PBEsol (partly with r²SCAN force constants) + T-matrix and Boltzmann transport predicts that Pd at the Si position in 4H-carborundum (P63mc, #186) (polytype 4H, Si h-site, defect charge -1, spin 2S = 3, no carrier-phonon scattering, N_def = 1×10²⁰ cm⁻³) (remark: the same calculation in r2SCAN missed its lab check on dopants that give free carriers; the defect's scattering is probably a little low; leaves out scattering by the defect's spin or reorientation; from a small supercell, whose images affect the defect strongly) has a mean phonon-defect scattering rate at 2 THz (force-constant perturbation only) of 0.13 ns⁻¹, a mean phonon-defect scattering rate at 3 THz (force-constant perturbation only) of 0.72 ns⁻¹, a mean phonon-defect scattering rate at 4 THz (force-constant perturbation only) of 2.9 ns⁻¹, a mean phonon-defect scattering rate at 6 THz (force-constant perturbation only) of 70 ns⁻¹, a mean phonon-defect scattering rate at 8 THz (force-constant perturbation only) of 120 ns⁻¹ and a mean phonon-defect scattering rate at 12 THz (force-constant perturbation only) of 91 ns⁻¹.

PBEsol (partly with r²SCAN force constants) + T-matrix and Boltzmann transport gives Te on Si's site in diamond cubic Si (Fd-3m) (charge +1, 1 unpaired electron, no free-carrier scattering, 1e20 defects/cm³) (remark: the same calculation in r2SCAN missed its lab check on dopants that give free carriers; leaves out scattering by the defect's spin or reorientation; from a small supercell, whose images affect the defect strongly; sensitive to a small gap between the defect's levels) a mean phonon-defect scattering rate at 1 THz (force-constant perturbation only) of 0.19 ns⁻¹, a mean phonon-defect scattering rate at 1.5 THz (force-constant perturbation only) of 1.1 ns⁻¹, a mean phonon-defect scattering rate at 2 THz (force-constant perturbation only) of 4.9 ns⁻¹, a mean phonon-defect scattering rate at 3 THz (force-constant perturbation only) of 140 ns⁻¹, a mean phonon-defect scattering rate at 4 THz (force-constant perturbation only) of 79 ns⁻¹ and a mean phonon-defect scattering rate at 6 THz (force-constant perturbation only) of 67 ns⁻¹.

r²SCAN + T-matrix and Boltzmann transport predicts that S at the N position in wurtzite aluminium nitride (charge +1, defect conc. 1E20 cm-3, w/o free-carrier scattering) (remark: this method missed its lab check on dopants that give free carriers; the defect's scattering is probably a little low) has a mean phonon-defect scattering rate at 2 THz (force-constant perturbation only) of 0.12 ns⁻¹, a mean phonon-defect scattering rate at 3 THz (force-constant perturbation only) of 0.78 ns⁻¹, a mean phonon-defect scattering rate at 4 THz (force-constant perturbation only) of 3.5 ns⁻¹, a mean phonon-defect scattering rate at 6 THz (force-constant perturbation only) of 89 ns⁻¹, a mean phonon-defect scattering rate at 8 THz (force-constant perturbation only) of 89 ns⁻¹ and a mean phonon-defect scattering rate at 12 THz (force-constant perturbation only) of 61 ns⁻¹.

PBEsol (partly with r²SCAN force constants) + T-matrix and Boltzmann transport gives Co on Al's site in α-Al2O3 (R-3c) (charge -1, 3 unpaired electrons, no free-carrier scattering, 1e20 defects/cm³) (remark: the same calculation in r2SCAN missed its lab check on dopants that give free carriers; the defect's scattering is probably a little low; leaves out scattering by the defect's spin or reorientation) a mean phonon-defect scattering rate at 2 THz (force-constant perturbation only) of 0.17 ns⁻¹, a mean phonon-defect scattering rate at 3 THz (force-constant perturbation only) of 0.83 ns⁻¹, a mean phonon-defect scattering rate at 4 THz (force-constant perturbation only) of 2.8 ns⁻¹, a mean phonon-defect scattering rate at 6 THz (force-constant perturbation only) of 26 ns⁻¹, a mean phonon-defect scattering rate at 8 THz (force-constant perturbation only) of 53 ns⁻¹ and a mean phonon-defect scattering rate at 12 THz (force-constant perturbation only) of 93 ns⁻¹.

r²SCAN + T-matrix and Boltzmann transport gives Y at a substitutional site in diamond (carbon) (charge -1, defect conc. 1E20 cm-3, w/o free-carrier scattering) (remark: this method missed its lab check on dopants that give free carriers) a mean phonon-defect scattering rate at 4 THz (force-constant perturbation only) of 6.8 ns⁻¹, a mean phonon-defect scattering rate at 6 THz (force-constant perturbation only) of 110 ns⁻¹, a mean phonon-defect scattering rate at 8 THz (force-constant perturbation only) of 880 ns⁻¹, a mean phonon-defect scattering rate at 12 THz (force-constant perturbation only) of 120 ns⁻¹, a mean phonon-defect scattering rate at 16 THz (force-constant perturbation only) of 170 ns⁻¹ and a mean phonon-defect scattering rate at 24 THz (force-constant perturbation only) of 140 ns⁻¹.

r²SCAN + T-matrix and Boltzmann transport gives Al at an interstitial site in bixbyite indium sesquioxide (Ia-3, #206) (charge +3, defect conc. 1E20 cm-3, w/o free-carrier scattering) (remark: this method missed its lab check on dopants that give free carriers; the defect's scattering is probably a little low) a mean phonon-defect scattering rate at 0.5 THz (force-constant perturbation only) of 0.22 ns⁻¹, a mean phonon-defect scattering rate at 1 THz (force-constant perturbation only) of 4.7 ns⁻¹, a mean phonon-defect scattering rate at 1.5 THz (force-constant perturbation only) of 43 ns⁻¹, a mean phonon-defect scattering rate at 2 THz (force-constant perturbation only) of 100 ns⁻¹, a mean phonon-defect scattering rate at 3 THz (force-constant perturbation only) of 150 ns⁻¹ and a mean phonon-defect scattering rate at 4 THz (force-constant perturbation only) of 150 ns⁻¹.

HSE06 (partly with r²SCAN force constants) + T-matrix and Boltzmann transport gives Mo on B's site in cubic BAs (F-43m) (charge -1, no free-carrier scattering, 1e20 defects/cm³) (remark: the same calculation in r2SCAN missed its lab check on dopants that give free carriers; from a small supercell, whose images affect the defect strongly) a mean phonon-defect scattering rate at 1.5 THz (force-constant perturbation only) of 0.38 ns⁻¹, a mean phonon-defect scattering rate at 2 THz (force-constant perturbation only) of 1.3 ns⁻¹, a mean phonon-defect scattering rate at 3 THz (force-constant perturbation only) of 8.8 ns⁻¹, a mean phonon-defect scattering rate at 4 THz (force-constant perturbation only) of 150 ns⁻¹, a mean phonon-defect scattering rate at 6 THz (force-constant perturbation only) of 84 ns⁻¹ and a mean phonon-defect scattering rate at 8 THz (force-constant perturbation only) of 39 ns⁻¹.

PBEsol (partly with r²SCAN force constants) + T-matrix and Boltzmann transport gives Co at the Ga position in wurtzite gallium(III) nitride (defect density 1e20 cm-3, -1 charge state, 3 unpaired spins, electron-phonon scattering not included) (remark: the same calculation in r2SCAN missed its lab check on dopants that give free carriers; the defect's scattering is probably a little low; leaves out scattering by the defect's spin or reorientation) a mean phonon-defect scattering rate at 1 THz (force-constant perturbation only) of 0.029 ns⁻¹, a mean phonon-defect scattering rate at 1.5 THz (force-constant perturbation only) of 0.15 ns⁻¹, a mean phonon-defect scattering rate at 2 THz (force-constant perturbation only) of 0.49 ns⁻¹, a mean phonon-defect scattering rate at 3 THz (force-constant perturbation only) of 3.3 ns⁻¹, a mean phonon-defect scattering rate at 4 THz (force-constant perturbation only) of 31 ns⁻¹ and a mean phonon-defect scattering rate at 6 THz (force-constant perturbation only) of 36 ns⁻¹.

r²SCAN + T-matrix and Boltzmann transport predicts that Sb on Al's site in zinc-blende AlP (F-43m) (charge +2, no free-carrier scattering, 1e20 defects/cm³) (remark: this method missed its lab check on dopants that give free carriers; the defect's scattering is probably a little low) has a mean phonon-defect scattering rate at 1 THz (force-constant perturbation only) of 0.021 ns⁻¹, a mean phonon-defect scattering rate at 1.5 THz (force-constant perturbation only) of 0.15 ns⁻¹, a mean phonon-defect scattering rate at 2 THz (force-constant perturbation only) of 0.54 ns⁻¹, a mean phonon-defect scattering rate at 3 THz (force-constant perturbation only) of 4.0 ns⁻¹, a mean phonon-defect scattering rate at 4 THz (force-constant perturbation only) of 26 ns⁻¹ and a mean phonon-defect scattering rate at 6 THz (force-constant perturbation only) of 17 ns⁻¹.

HSE06 (partly with r²SCAN force constants) + T-matrix and Boltzmann transport gives F at the O position in ZnInGaO4 (IGZO) (R3m, #160) (ordered structure, O site coordinated by 1 Ga and 3 Zn, +1 charge state, electron-phonon scattering neglected, defect concentration 1×10²⁰ cm⁻³) (remark: the same calculation in r2SCAN missed its lab check on dopants that give free carriers; the defect's scattering is probably a little low; the real, disordered material conducts heat much less well) a mean phonon-defect scattering rate at 0.5 THz (force-constant perturbation only) of 0.016 ns⁻¹, a mean phonon-defect scattering rate at 1 THz (force-constant perturbation only) of 0.32 ns⁻¹, a mean phonon-defect scattering rate at 1.5 THz (force-constant perturbation only) of 2.9 ns⁻¹, a mean phonon-defect scattering rate at 2 THz (force-constant perturbation only) of 37 ns⁻¹, a mean phonon-defect scattering rate at 3 THz (force-constant perturbation only) of 37 ns⁻¹ and a mean phonon-defect scattering rate at 4 THz (force-constant perturbation only) of 38 ns⁻¹.

r²SCAN + T-matrix and Boltzmann transport predicts that Ge at the P position in zinc blende gallium(III) phosphide (charge -1, defect conc. 1E20 cm-3, w/o free-carrier scattering) (remark: this method missed its lab check on dopants that give free carriers; the defect's scattering is probably a little low) has a mean phonon-defect scattering rate at 0.5 THz (force-constant perturbation only) of 0.0010 ns⁻¹, a mean phonon-defect scattering rate at 1 THz (force-constant perturbation only) of 0.018 ns⁻¹, a mean phonon-defect scattering rate at 1.5 THz (force-constant perturbation only) of 0.12 ns⁻¹, a mean phonon-defect scattering rate at 2 THz (force-constant perturbation only) of 0.70 ns⁻¹ and a mean phonon-defect scattering rate at 3 THz (force-constant perturbation only) of 20 ns⁻¹.

PBEsol (partly with r²SCAN force constants) + T-matrix and Boltzmann transport gives Mg at the Ga position in zinc blende gallium(III) arsenide (F-43m, #216) (charge -1, defect conc. 1E20 cm-3, w/o free-carrier scattering) (remark: the same calculation in r2SCAN missed its lab check on dopants that give free carriers; the defect's scattering is probably a little low) a mean phonon-defect scattering rate at 0.5 THz (force-constant perturbation only) of 0.031 ns⁻¹, a mean phonon-defect scattering rate at 1 THz (force-constant perturbation only) of 0.74 ns⁻¹, a mean phonon-defect scattering rate at 1.5 THz (force-constant perturbation only) of 19 ns⁻¹, a mean phonon-defect scattering rate at 2 THz (force-constant perturbation only) of 58 ns⁻¹, a mean phonon-defect scattering rate at 3 THz (force-constant perturbation only) of 34 ns⁻¹ and a mean phonon-defect scattering rate at 4 THz (force-constant perturbation only) of 2.5 ns⁻¹.

PBEsol (partly with r²SCAN force constants) + T-matrix and Boltzmann transport predicts that Cr on Mg's site in MgO (Fm-3m) (charge +1, 3 unpaired electrons, no free-carrier scattering, 1e20 defects/cm³) (remark: the same calculation in r2SCAN missed its lab check on dopants that give free carriers; the defect's scattering is probably a little low; leaves out scattering by the defect's spin or reorientation) has a mean phonon-defect scattering rate at 2 THz (force-constant perturbation only) of 0.010 ns⁻¹, a mean phonon-defect scattering rate at 3 THz (force-constant perturbation only) of 0.056 ns⁻¹, a mean phonon-defect scattering rate at 4 THz (force-constant perturbation only) of 0.23 ns⁻¹, a mean phonon-defect scattering rate at 6 THz (force-constant perturbation only) of 3.7 ns⁻¹, a mean phonon-defect scattering rate at 8 THz (force-constant perturbation only) of 31 ns⁻¹ and a mean phonon-defect scattering rate at 12 THz (force-constant perturbation only) of 81 ns⁻¹.

PBEsol (partly with r²SCAN force constants) + T-matrix and Boltzmann transport predicts that F at the N position in zinc blende boron nitride (with 1 × 10²⁰ cm⁻³ of charge-neutral defects) (remark: the same calculation in r2SCAN missed its lab check; from a small supercell, whose images affect the defect strongly; rough, as a distortion around the defect is nearly unstable) has a mean phonon-defect scattering rate at 3 THz (force-constant perturbation only) of 0.90 ns⁻¹, a mean phonon-defect scattering rate at 4 THz (force-constant perturbation only) of 4.8 ns⁻¹, a mean phonon-defect scattering rate at 6 THz (force-constant perturbation only) of 490 ns⁻¹, a mean phonon-defect scattering rate at 8 THz (force-constant perturbation only) of 23 ns⁻¹, a mean phonon-defect scattering rate at 12 THz (force-constant perturbation only) of 100 ns⁻¹ and a mean phonon-defect scattering rate at 16 THz (force-constant perturbation only) of 130 ns⁻¹.

PBEsol (partly with r²SCAN force constants) + T-matrix and Boltzmann transport gives Zr at the Ga position in monoclinic gallia (q = +1 defects on Ga(oct) sites at 1E20/cm³, excl. free-carrier scattering) (remark: the same calculation in r2SCAN missed its lab check on dopants that give free carriers; the defect's scattering is probably a little low; the longest shear waves are probably too slow) a mean phonon-defect scattering rate at 1 THz (force-constant perturbation only) of 0.19 ns⁻¹.

PBEsol (partly with r²SCAN force constants) + T-matrix and Boltzmann transport gives Si at an interstitial site in cubic indium(III) phosphide (F-43m, #216) (charge +2, defect conc. 1E20 cm-3, w/o free-carrier scattering) (remark: the same calculation in r2SCAN missed its lab check on dopants that give free carriers; the defect's scattering is probably a little low) a mean phonon-defect scattering rate at 0.5 THz (force-constant perturbation only) of 0.0092 ns⁻¹, a mean phonon-defect scattering rate at 1 THz (force-constant perturbation only) of 0.93 ns⁻¹, a mean phonon-defect scattering rate at 1.5 THz (force-constant perturbation only) of 33 ns⁻¹, a mean phonon-defect scattering rate at 2 THz (force-constant perturbation only) of 85 ns⁻¹ and a mean phonon-defect scattering rate at 3 THz (force-constant perturbation only) of 260 ns⁻¹.

HSE06 (partly with r²SCAN force constants) + T-matrix and Boltzmann transport predicts that B on N's site in β-Si3N4 (P63/m) (2c (on the threefold axis) N site, neutral, B relaxed off the site, 1e20 defects/cm³) (remark: the same calculation in r2SCAN missed its lab check; this method makes the pure crystal's conductivity far too high) has a mean phonon-defect scattering rate at 2 THz (force-constant perturbation only) of 0.36 ns⁻¹, a mean phonon-defect scattering rate at 3 THz (force-constant perturbation only) of 5.1 ns⁻¹, a mean phonon-defect scattering rate at 4 THz (force-constant perturbation only) of 5.2 ns⁻¹, a mean phonon-defect scattering rate at 6 THz (force-constant perturbation only) of 94 ns⁻¹, a mean phonon-defect scattering rate at 8 THz (force-constant perturbation only) of 100 ns⁻¹ and a mean phonon-defect scattering rate at 12 THz (force-constant perturbation only) of 98 ns⁻¹.

PBEsol (partly with r²SCAN force constants) + T-matrix and Boltzmann transport gives Na at the Sn position in rutile stannic oxide (charge -3, defect conc. 1E20 cm-3, w/o free-carrier scattering) (remark: the same calculation in r2SCAN missed its lab check on dopants that give free carriers; the defect's scattering is probably a little low; the change in the bonds probably reaches beyond the atoms calculated) a mean phonon-defect scattering rate at 1.5 THz (force-constant perturbation only) of 1.9 ns⁻¹, a mean phonon-defect scattering rate at 2 THz (force-constant perturbation only) of 14 ns⁻¹, a mean phonon-defect scattering rate at 3 THz (force-constant perturbation only) of 98 ns⁻¹, a mean phonon-defect scattering rate at 4 THz (force-constant perturbation only) of 140 ns⁻¹, a mean phonon-defect scattering rate at 6 THz (force-constant perturbation only) of 150 ns⁻¹ and a mean phonon-defect scattering rate at 8 THz (force-constant perturbation only) of 110 ns⁻¹.